First-principles data

crystal  symmetry  functional  remark  electron effective mass [mₑ]
chalcopyrite magnesium germanium diphosphide  -  LDA  doubtful  0.34
C14H24Ge2  C2/m  rVV10  doubtful: two programs disagree under rVV10  2.09